Computed values

Crystal  System  Theory  Remark  Gallium-71 quadrupolar coupling C_Q [MHz]
a-InGaZnO4 obtained at a quenching rate of 3 K ps⁻¹  Ga atom (bonded to 4 O; 4.00 Å from the defect) at an O vacancy holding one H (charge -1; as H on metal; the missing O was bonded to 2 In and 1 Ga; nearest metals Ga at 1.5 Å, In at 1.8 Å, In at 2.3 Å, Zn at 3.1 Å and Zn at 3.2 Å)  LAK on r2SCAN geometries  such values missed their lab check; a learned potential made the glass; it may ionize in a larger cell; metals trap two of the electrons, and in HSE06 such forms are almost never as stable as charge +1  16.4